Simulation summary

Crystal, Space group, System, Theory, Remark, net magnetic moment μ [μB per atom]
TbRu2B2, I4/mmm, -, HSE06, -, 1.22
Fe₉Sn₂Si, Immm, -, PBEsol, -, 1.45
CoAlGe, P4/nmm, -, PBEsol, -, 0.13
MnTe, F-43m, -, PBEsol, -, 2.44
Ba₂IrPdO₆, Fm-3m, -, r2SCAN, not the ground state, 0.49
Na₂NiBr₅, I4mm, -, LDA, -, 0.12
LiFeF₄, Cmmm, +1.6% strain applied along the [100] axis, r2SCAN, -, 0.00
Fe2Co3Pd, P4mm, on the lattice of Fe2Co3Ni, HSE06, doubtful: the cell isn't fully relaxed, 2.01
Rb₂RuClBr₅, I4mm, -, PBEsol+SOC, -, 0.22
CrGa₂O₄, P-3m1, -, rVV10, -, 0.48
VCo, Pm-3m, at the lattice parameters of VRu, r2SCAN+SOC, -, 1.00
Ca₃VO₄, P2/c, -, WC, -, 0.00
Sc₅FePo₆, P-31m, -, PBEsol, not the ground state, 0.26
MgMn3STe3, C2, -, LDA, -, 0.00
Fe₃PtMn₂, Cmmm, at the lattice parameters of Fe₃PtPd₂, r2SCAN, -, 2.81
Ba₂CuNiO₄, C2/m, -1% isotropic strain within the (001) plane, r2SCAN+rVV10, -, 0.12